DFT results

crystal, space group, functional, result
Dy2NiTcO6, P2_1/c, Boltzmann equation in r2SCAN+U, r2SCAN+U coherence fraction κ_C/(κ_P + κ_C) at room temperature 8.05 %; mean relative phonon linewidth at room temperature (r2SCAN+U) 2.3 %
LuWO4, P2/c, Boltzmann equation in r2SCAN+U, r2SCAN+U coherence fraction κ_C/(κ_P + κ_C) at room temperature 4.53 %; mean relative phonon linewidth at room temperature (r2SCAN+U) 2.1 %
Mn3WO6, R-3, Boltzmann equation in r2SCAN+U, r2SCAN+U coherence fraction κ_C/(κ_P + κ_C) at room temperature 32.72 %; mean relative phonon linewidth at room temperature (r2SCAN+U) 6.0 %
Dy2NiMnO6 double perovskite, -, Boltzmann equation in r2SCAN+U, r2SCAN+U coherence fraction κ_C/(κ_P + κ_C) at room temperature 4.94 %; κ_lat anisotropy ratio (max/min) at room temperature from BTE calculations using r2SCAN with a Hubbard U correction 1.13; mean relative phonon linewidth at room temperature (r2SCAN+U) 1.7 %
AlMoO3, P2_1/m, Boltzmann equation in r2SCAN+U, r2SCAN+U coherence fraction κ_C/(κ_P + κ_C) at room temperature 0.71 %; mean relative phonon linewidth at room temperature (r2SCAN+U) 0.9 %
AuCrO4, P-1, Boltzmann equation in r2SCAN+U, r2SCAN+U coherence fraction κ_C/(κ_P + κ_C) at room temperature 1.78 %; mean relative phonon linewidth at room temperature (r2SCAN+U) 1.5 %
InMoO4, Cmmm, Boltzmann equation in r2SCAN+U, r2SCAN+U coherence fraction κ_C/(κ_P + κ_C) at room temperature 2.35 %; mean relative phonon linewidth at room temperature (r2SCAN+U) 2.3 %
PdVO3, P-1, Boltzmann equation in r2SCAN+U, r2SCAN+U coherence fraction κ_C/(κ_P + κ_C) at room temperature 2.96 %; mean relative phonon linewidth at room temperature (r2SCAN+U) 2.2 %
CuCrO4, P-1, Boltzmann equation in r2SCAN+U, r2SCAN+U coherence fraction κ_C/(κ_P + κ_C) at room temperature 6.26 %; mean relative phonon linewidth at room temperature (r2SCAN+U) 2.3 %
NiNbO3, P-1, Boltzmann equation in r2SCAN+U, r2SCAN+U coherence fraction κ_C/(κ_P + κ_C) at room temperature 3.21 %; mean relative phonon linewidth at room temperature (r2SCAN+U) 2.0 %